HSE run on AlPdSrBa (11-20) [No. 160], 8.8 Å thick film finished: work function = 2.74 eV